Computed values

crystal, case, method, remark, lg(k_fwd/s⁻¹) at 200 °C, lg(k_fwd/s⁻¹) at 300 °C, lg(k_fwd/s⁻¹) at 400 °C
reaction Al(CH3)2Cl* → Al(CH3)2* + Cl* on Al-terminated RuAl(100) precovered with 2.5 Me-amd per nm², "1.61 nm² cell, Me-amd: N,N'-dimethylacetamidinate", harmonic transition-state theory on RPBE//rev-vdW-DF2, "the saddle has no imaginary mode on a rigid slab; the layer rearranges into a higher form than its reference, and a lower one may exist; may be too fast, as any rise to the separated fragments isn't counted; the reactant is unbound in this method, so this means little", 9.1, 9.8, 10.2